Computed values

When an In atom (neighbours O at 2.04, 2.19, 2.20 and 2.26 Å; nearest metal Ga at 3.02 Å; 2.04 Å from the defect) at an O vacancy (charge +1; the missing O was bonded to 2 In and 1 Ga; nearest metals Ga at 1.8 Å, In at 2.0 Å, In at 2.9 Å, In at 3.3 Å and Zn at 3.3 Å) in amorphous InGaZnO_x (In/Ga/Zn molar ratio 3/1/1) is calculated with r2SCAN (remark: not checked against measurements; a learned potential made the glass; this method's Ga and In couplings were 30 to 70% too small in two measured radicals; the isotropic part lacks core polarization; this form is never the stable one in HSE06), the isotropic ¹¹⁵In hyperfine coupling is 1990 MHz, the principal ¹¹⁵In hyperfine value (smallest in size) is 1938 MHz, the principal ¹¹⁵In hyperfine value (middle in size) is 1942 MHz and the principal ¹¹⁵In hyperfine value (largest in size) is 2090 MHz.